Computed values

Cd4SSe2Te (Pmm2), at 2 GPa by LDA => cell volume per atom 27 Å^3/atom